Computed values

1. LaCuO3 (010) (Pbcm, orthorhombic), 6.3-Å-thick slab: DFT (PBEsol) γ_surf 0.98 J/m^2